At the r2SCAN+rVV10 level, initially clean bixbyite In₂O₃(111) after adsorption of 5.1 HF/nm² (simulation cell with a 1.78 nm² cross-section parallel to the surface) (remark: a rebuilt layer, which a real surface needn't reach; from a provisional projection) shows a mean ICOHP of the intact back bonds to O before the modification (surface In bonded to 1 F of the added atoms) of -3.80 eV and a mean ICOHP of the intact back bonds to O after the modification (surface In bonded to 1 F of the added atoms) of -3.54 eV.
At the PBEsol on r2SCAN geometries level, Ti replacing Al at the I_1 fault, (0001) plane, in AlN [P6₃mc] (q = +1) (remark: not checked against measurements) shows a segregation energy (on the site nearest the fault plane, negative if bound, from the side of the polar fault on which the guest's energy is lower) of 0.058 eV and a segregation energy (on the lowest site near the fault, negative if bound, from the side of the polar fault on which the guest's energy is lower) of 0.015 eV.
According to ωB97M(2)//PBE0-D3(BJ), the gas-phase reaction Al(CH3CH(CH2)CH3)2(CH3) → Al(CH3CH(CH2)CH3)(CH3)2 + CH3CHCH2 (remark: the same calculation in ωB97M-V missed its lab check on main-group barriers) has an activation enthalpy at 298 K (one step) of 154.7 kJ/mol.
According to PBEsol ΔSCF on r2SCAN+rVV10 geometries, an O atom (in CH3O2; bonded to C, and to Si of the surface) of reacted HCOOH (turned into CH3O2 (with H from the slab, on Si)) on H–Si(100)(2×1) with one Si–H bond per dimer atom (θ = 0.85 nm⁻²) (remark: not checked against measurements; other products may be lower) has a core-level O 1s binding-energy shift (relative to O bonded to C in gaseous HCOOH) of -2.44 eV.
At the LAK with a full core hole on r2SCAN geometries level, an O atom (neighbours Ga at 1.87 Å (which has 4 O), Ga at 1.88 Å (4 O), In at 2.20 Å (6 O)) in a-InGaZnO₄ obtained at a quenching rate of 270 K ps⁻¹ (pristine structure from quench run 2, 1 eV line broadening, absolute energy scale set by the measured peak of ZnO) (remark: such values missed their lab check; a learned potential made the glass) shows an onset of the O K-edge absorption (where the cross-section reaches 0.25 Mb) of 532.44 eV, a centroid of the O K-edge absorption (over 528 to 548 eV) of 538.35 eV, a peak energy of the O K-edge absorption (1st of 3 peaks) of 534.6 eV, a peak energy of the O K-edge absorption (2nd of 3 peaks) of 538.2 eV and a peak energy of the O K-edge absorption (3rd of 3 peaks) of 547.2 eV.
At the transition-state theory on r2SCAN+rVV10 level, the reaction RuCp2 → C10H9Ru* + H* (by C-H scission, with the H going to the surface's N; RuCp2 = bis(cyclopentadienyl)ruthenium) at a full inhibitor layer of pyridine (bound by pyridine → C5H4N* + ½ H2; 4.5 per nm²) on bare TiN(100) (1.78 nm² cell, gas at 10 Pa) (remark: not checked against measurements; from a constrained structure, not a true saddle; with estimated vibrations) shows a Arrhenius activation energy of the reaction from the adsorbed state (250 °C) of 3.86 eV, a log10 of the prefactor of the reaction from the adsorbed state in s⁻¹ (250 °C) of 12.8, a log10 of the rate constant of the reaction from the adsorbed state in s⁻¹ (250 °C) of -24.4 and a log10 of the reaction probability per collision (250 °C) of -35.7.
At the HISS level, C on O's site in β-Ga2O3 [C2/m] (on the O site with 3 Ga neighbours at a mean 1.91 Å, net spin 0 μB at charge +2 and 1 μB at charge +1, in a metastable form at charge +1) (remark: one charge is never the lowest (negative U); such values missed their lab check) shows a relaxation energy (charge +2, from the geometry of charge +1) of 1.50 eV, a Huang Rhys factor (charge +2, from the geometry of charge +1) of 37, an effective phonon energy (charge +2, along the +2/+1 configuration coordinate) of 36 meV, a relaxation energy (charge +1, from the geometry of charge +2) of 1.40 eV, a Huang Rhys factor (charge +1, from the geometry of charge +2) of 37 and an effective phonon energy (charge +1, along the +2/+1 configuration coordinate) of 33 meV.
At the r2SCAN+rVV10 level, an O atom (in C2H3O; bonded to C, and to Al of the surface; accepting an H bond from O) of reacted acetic acid (split into C2H3O (on Al and Ni) and OH (on Al and Ni)) on bare NiAl (110) substrate (θ = 1.08 nm⁻²) (remark: other products may be lower) shows a bond length O-C of 1.29 Å, a bond length O-Al (to the surface) of 1.88 Å, a hydrogen-bond length from H to its acceptor (accepted from O) of 2.14 Å and a height above the adsorbate-free surface's top heavy atom of 1.8 Å.